platinum monosilicide [Pnma], vacancies created by randomly removing Pt atoms, 6.0 per 100 lattice sites, or 12% of the Pt sites by DFT-PBEsol (remark: the perfect host distorts too) => volumetric mass density 11.5 g/cm^3, volumetric strain with respect to the ideal crystal with an equal number of sites (error bar of at least 0.5 percentage points) -3.6 %
beta-trisilicon tetranitride, P_N, 6h N site, charge +1, 1 unpaired electron, no free-carrier scattering, 1e20 defects/cm³ by PBEsol (partly with r2SCAN force constants) + T-matrix and Boltzmann transport (remark: the same calculation in r2SCAN missed its lab check on dopants that give free carriers; the defect's scattering is probably a little low; leaves out scattering by the defect's spin or reorientation; this method makes the pure crystal's conductivity far too high; rough, as an atom is too loosely held to be harmonic) => ⟨τ_ph-def⁻¹⟩ at 2 THz (IFC perturbation only) 3.3 ns⁻¹, ⟨τ_ph-def⁻¹⟩ at 3 THz (IFC perturbation only) 130 ns⁻¹, ⟨τ_ph-def⁻¹⟩ at 4 THz (IFC perturbation only) 130 ns⁻¹, ⟨τ_ph-def⁻¹⟩ at 6 THz (IFC perturbation only) 95 ns⁻¹, ⟨τ_ph-def⁻¹⟩ at 8 THz (IFC perturbation only) 120 ns⁻¹, ⟨τ_ph-def⁻¹⟩ at 12 THz (IFC perturbation only) 120 ns⁻¹
wurtzite cadmium(II) selenide [P6₃mc], O_Se, with the pure elements as reservoirs by r2SCAN+rVV10 with HSE06 band edges (remark: not checked against measurements) => formation energy for E_F in the middle of the band gap -0.39 eV, ground-state defect charge for E_F − E_V = E_g/2 0.00 e
the gas-phase reaction Sb(NiPr2)3 → Sb(NiPr2)2 + NiPr2 by PBE0-D3(BJ) => interatomic distance from antimony to the nitrogen atom of the leaving ligand in the reactant 2.041 angstrom, total Wiberg-Mayer bond index to the leaving ligand 0.81, relaxed bond force constant k_relaxed for the bond that dissociates 255 N/m, q_Bader(LG), reactant (LG = leaving group) -0.54 e, electronic dissociation energy to frozen fragments 260 kJ/mol
gas-phase reaction SeH(NEt2) → SeH + NEt2 by a collision-limit estimate on r2SCAN-D4//PBE0-D3(BJ) (remark: not checked against measurements) => upper limit of log10 k∞ (k∞ in s⁻¹) at 200 °C -1.3, upper limit of log10 k∞ (k∞ in s⁻¹) at 300 °C 2.0, upper limit of log10 k∞ (k∞ in s⁻¹) at 400 °C 4.4
amorphous InGaZnO₄ cooled from the melt at 270 K/ps, O atom (bonded to 3 In and 1 Zn; 3.13 Å from the defect) at an O vacancy (charge 0; the missing O was bonded to 2 In and 1 Ga; nearest metals Ga at 1.1 Å, In at 2.0 Å, In at 3.0 Å, Zn at 3.2 Å and In at 3.6 Å) by HSE06 on r2SCAN geometries (remark: such values missed their lab check; a learned potential made the glass; includes a lasting rearrangement of the glass) => ¹⁷O quadrupole coupling C_Q (eQV_zz/h) -2.84 MHz
clean W(110), reaction MoCl5 → MoCl4* + Cl* at a full inhibitor layer of thiophene (bound by thiophene → C4H4S*; 2.7 per nm²), 1.48 nm² cell, gas at 10 Pa by transition-state theory on r2SCAN+rVV10 (remark: not checked against measurements; from a constrained structure, not a true saddle; the adsorbed precursor is ionized, so this holds only at about one per cell; with estimated vibrations) => log10 of the forward prefactor in s⁻¹ at 400 °C, with the adsorbed state as the initial state 11.4, base-10 logarithm of the unimolecular rate constant from the adsorbed state in s⁻¹ at 400 °C 6.0
gas-phase reaction HfCp(OtBu)3 → HfCp(OH)(OtBu)2 + Me2C=CH2 by PBE0-D3(BJ) => size of the imaginary frequency along the reaction coordinate at the transition state 1563 1/cm, d(C-H) of the breaking bond in the transition state 1.261 angstrom, d(O-C) of the breaking bond in the transition state 2.141 angstrom, d(O-H) of the forming bond in the transition state 1.403 angstrom
tetragonal (P42/nmc) HfO2, clamped to the polar phase's (111) plane at -3% biaxial strain, in its own lowest orientation by DFT-PBEsol (remark: the same calculation in r2SCAN+rVV10 missed its lab check; the tetragonal cell is distorted, and is tetragonal only on average) => relative energy with respect to the ferroelectric Pca2_1 film -21.9 meV per formula unit
otherwise H-passivated (11-20) surface of 4H-SiC, band of the Si-H stretch of SiH3 bonded to C (mixed with the Si-H stretch of SiH bonded to three C; the lower in wavenumber of 2 such; 2 modes per cell) at the reacting site after the step SiH4(g) → SiH3* + H* (at two bonded surface atoms (bare Si and bare C)), 1.1 nm² cell by rev-vdW-DF2 (remark: the product may have lower forms) => avg. bond length (stretching bonds) 1.500 angstrom
gas-phase ion-pair formation e⁻ + WF6(NHMe2) → WF6⁻ + HNMe2⁺ + e⁻ by ωB97M-V//ωB97X-D3(BJ) (remark: not checked against measurements) => thermochemical reaction threshold ΔE(0 K) 5.67 eV
4-atom Au cluster on α-SiO₂(101) (cristobalite) with a surface F density of 4.9 nm⁻², unreacted with the surface by r2SCAN+rVV10 (remark: this method missed its lab check; the flat form isn't level) => energy of the heaped or upright form less the flat-lying form -0.09 eV
Ru(0001) with a quarter monolayer of atomic oxygen adsorbed at hcp hollows in a (2×2) arrangement, intact adsorbed InMe3, coverage 0.99 per nm² by r2SCAN on r2SCAN+rVV10 geometries (remark: at best metastable, as a reacted form is lower) => work function after adsorption 4.85 eV
gas-phase abstraction Ru(CH2CHCHCH2)(PhEt) + Cl → Ru(cyclo[C(CH2CH2)CHCHCHCHCH])(CH2CHCHCH2) + HCl, PhEt: ethylbenzene by PW6B95-D3(BJ)//ωB97X-D3(BJ) (remark: the same calculation in ωB97M-V missed its lab check on activation energies; the saddle lies below the separated products) => ΔH‡ (298 K, doublet path, vs. separated reactants) -26.0 kJ/mol
slab model of the tetragonal ZrO₂ (001) surface (P42/nmc, free-standing, 6 cation layers), indexed on a 3.6 × 3.6 × 5.2 Å cell, with 2 NH3 taken up on each face per 26 Å² cell by r2SCAN on r2SCAN+rVV10 geometries (remark: not checked against measurements) => energy of the parent bulk crystal relative to the bulk monoclinic (P21/c) phase 79.8 meV per cation
porous OSG (SiCOH) network of composition Si₂₇C₁₈O₄₅H₅₄ with three Si atoms for every two methyl groups, reaction Si-O + HF → Si-F + H-O of one molecule with one Si-O bond, at one 1.62 Å bond picked as typical, with the attacked Si bonded to 3 O and 1 C, and the leaving O to 2 Si at an angle of 141° to the bond by r2SCAN+rVV10 (remark: this method missed its lab check on reaction energies; the glass is a bond-switching model) => overall reaction energy from the free gas molecule and guest-free glass to the product (negative if downhill) -0.22 eV
gaseous MnO2F, name: fluorodioxomanganese by CCSD(T)//ωB97X-D3(BJ) (remark: not checked against measurements; a ground state's spin is unsure) => anion vertical detachment energy 3.86 eV
isolated C⁰–F⁰ atom pair, lowest electronic state found, head-on collision, by centre-of-mass energy by scalar-relativistic CCSD(T) (remark: not checked against measurements) => r_min(E = 1000 eV) 0.229 angstrom, r_min(E = 3000 eV) 0.1255 angstrom
amorphous In-Ga-Zn oxide (In:Ga:Zn = 2:1:1), In atom (bonded to 5 O; 3.91 Å from the defect) at interstitial H (charge -1; as a hydroxyl; nearest metals Zn at 2.1 Å, Zn at 2.3 Å, Ga at 2.3 Å, In at 2.7 Å and In at 3.0 Å) by DFT-r2SCAN (remark: such values missed their lab check, which had only other elements; a learned potential made the glass; it may ionize in a larger cell; metals trap two of the electrons, and in HSE06 such forms are almost never as stable as charge +1) => ¹¹⁵In quadrupolar coupling constant C_Q 220 MHz, asymmetry η_Q of the quadrupole coupling tensor 0.68
dissociative electron attachment to gas-phase Ti(SH)₃ forming SH⁻ and Ti(SH)₂ by PBE0-D3(BJ)//ωB97X-D3(BJ) (remark: not checked against measurements) => thermochemical reaction threshold ΔE(0 K) 1.17 eV
amorphous In-Ga-Zn oxide (In:Ga:Zn = 3:1:1), Zn atom (neighbours O at 1.97, 1.97, 1.99 and 2.11 Å; nearest metal In at 3.09 Å), defect-free, quenched sample 3 by HSE06 ΔSCF on r2SCAN geometries (remark: not checked against measurements; a learned potential made the glass) => zinc 2p core-level binding energy minus its mean value in the film without defects -0.04 eV
tungsten semicarbide [P-31m], Co_C, the lowest of the inequivalent sites, rich limits set by the pure elements or spontaneous vacancies, ignoring other compounds by PBEsol on r2SCAN geometries (remark: not checked against measurements) => E_sol(Co), W-rich, μ_Co = E_bulk(Co) 3.28 eV, E_sol(Co), C-rich, μ_Co = E_bulk(Co) 3.49 eV
Ge-substituted Pca2₁ ZrO₂, 6.25% of cation sites, (111) film at -2% biaxial strain, one quasi-random Zr30Ge2O64 cell by r2SCAN+rVV10 (remark: not checked against measurements) => cell parameter a 5.262 angstrom, lattice parameter b 5.004 angstrom, c 5.037 angstrom
Pca2_1 Hf₀.₅Zr₀.₅O₂:(La,Ga) with 3.12% La and 3.12% Ga on the cation sublattice and 1.56% charge-compensating V_O on the O sublattice, stress-free, one quasi-random Hf15Zr15LaGaO63 cell by DFT-r2SCAN (remark: not checked against measurements) => mean optical dielectric constant 4.85
N on O's site in a stack of monoclinic HfO2(001) between TaN(001) electrodes, 8.9 Å from the electrode's outer plane at interface 1, in the monoclinic HfO2, at a site bonded to 3 Hf, 7.5×10¹³ per cm² by DFT-HSE06 (remark: one site in one model; unstable Bader basins) => number of electrons transferred from the defect to the electrode (Bader) -0.37, charge state of the N atom by Bader charge partitioning -1.71 e
the reactant complex of the gas-phase oxidative addition Co(CO)3 + H2O → CoH(OH)(CO)3, doublet by ωB97M-V//ωB97X-D3(BJ) (remark: not checked against measurements) => ΔH(298 K) relative to separated reactants -24.9 kJ/mol
hafnon (hafnium orthosilicate), P_Si, charge +1, D2d symmetry, local vibrational mode: the only one by DFT-r2SCAN (remark: its lab check passed, but had no case like this; may lie within the host's longitudinal optical band) => harm. freq. 1137 1/cm
In-Ga-Zn oxide (amorphous, 2:3:1 metal atomic ratio), Ga atom (bonded to 4 O; 3.21 Å from the defect) at interstitial H (charge -1; as a hydroxyl; nearest metals Ga at 2.5 Å, In at 2.5 Å, Ga at 2.6 Å, Ga at 3.0 Å and Ga at 3.0 Å) by DFT-r2SCAN (remark: such values missed their lab check; a learned potential made the glass; it may ionize in a larger cell; metals trap two of the electrons, and in HSE06 such forms are almost never as stable as charge +1) => quadrupole interaction constant C_Q of the ⁷¹Ga nucleus 10.1 MHz, asymmetry η_Q of the quadrupole coupling tensor 0.66
Ga₂O₃ (amorphous), O atom (neighbours Ga at 1.87 Å (which has 5 O), Ga at 1.89 Å (5 O), Ga at 1.89 Å (4 O); 2.71 Å from the defect) at an O vacancy (charge +2; the missing O was bonded to 3 Ga; nearest metals Ga at 1.9 Å, Ga at 2.1 Å, Ga at 2.3 Å, Ga at 3.0 Å and Ga at 3.1 Å), 1 eV broadening, energy scale calibrated to ZnO's measured peak by r2SCAN with a full core hole (remark: not checked against measurements; a learned potential made the glass; includes a lasting rearrangement of the glass) => cross section at the 1st of 3 maxima in the O K-edge NEXAFS spectrum 1.06 Mb, σ_abs at O K-edge peak 2 of 3 0.92 Mb, absolute height of the 3rd of 3 oxygen K-edge absorption peaks 0.70 Mb
amorphous Al2O3 with 7.2 OH per nm², carrying the product of O-H* + Ru(PhEt)(Et-chd) → O-Ru(PhEt)(Et-chd·H)*, reaction Ru(PhEt)(Et-chd·H)* + H2 → Ru(Et-chd·H)(H2)* + PhEt (with further changes of bonds), 1.11 nm² cell, gas at 10 Pa by transition-state theory on HSE06-D3(BJ)//r2SCAN+rVV10 (remark: not checked against measurements; a higher saddle may lie on the way; a lower path may exist; one patch of a glass that a learned potential made; the slab has a lower form) => Arrhenius activation energy of the reaction from the adsorbed state at 250 °C 0.22 eV, base-10 logarithm of the unimolecular rate constant from the adsorbed state in s⁻¹ at 250 °C 9.5, log10 of the reactive sticking coefficient at 250 °C -2.9
gas-phase dissociative electron attachment e⁻ + ZrCl3(Me-amd) → ZrCl2(Me-amd)⁻ + Cl, Me-amd: N,N'-dimethylacetamidinato by ωB97M-V//ωB97X-D3(BJ) (remark: not checked against measurements; a ground state's spin is unsure) => thermochemical reaction threshold ΔE(0 K) 4.37 eV
gaseous SbPhCl2, name: dichloro(phenyl)antimony by binary-encounter-Bethe (BEB) theory on Hartree-Fock orbitals with an ωB97M-V threshold (remark: not checked against measurements) => peak total electron-impact ionisation cross-section 22.2 Å², electron kinetic energy at the ionisation cross-section peak (E_peak) 70 eV